DFT results

r2SCAN run on Si dangling bond (backed by two Ge and one Si) with B in place of the Si near the interface of HfO2/SiO2 on Si0.75Ge0.25(001) strained to Si, d = 0.6 Å from interface 4 into Si0.75Ge0.25, lower Si0.75Ge0.25(001)/SiO2 interface (remark: one site in one model; shallow levels aren't counted) finished: lowest-energy charge state with the Fermi level at the Si0.75Ge0.25 valence band edge = 0.00 e, thermodynamically stable charge state at EF = E_CBM in Si0.75Ge0.25 = -1 e
TASK run on H_i near the SiO2/Si-strained Si0.75Ge0.25(001) interface, 6.8 Å inside Si0.75Ge0.25 from interface 2, neighbours 1 Ge + 1 Si (charge +1) and 1 Si (charge -1) (remark: one site in one model; shallow levels aren't counted; its depth differs with its charge) finished: lowest-energy charge state with the Fermi level at the Si0.75Ge0.25 valence band edge = 1 e, thermodynamically stable charge state at EF = E_CBM in Si0.75Ge0.25 = -1 e
TASK run on missing germanium atom near the interface of pseudomorphic Si0.75Ge0.25 on Si(001), 2.1 Å inside the Si0.75Ge0.25 layer from interface no. 1, 4-fold Si coordination (remark: one site in one model; shallow levels aren't counted; a nearby site is lower; a lower state of another sort isn't counted) finished: lowest-energy charge state with the Fermi level at the Si0.75Ge0.25 valence band edge = 0.00 e, thermodynamically stable charge state at EF = E_CBM in Si0.75Ge0.25 = -2 e